Within r2SCAN, orthorhombic HfP2S6 (Fdd2) is found to have a calculated band gap of 2.68 eV.
orthorhombic InGaSeS2 (Cmc21) was studied in HSE06+D3, where its calculated band gap equals 2.45 eV.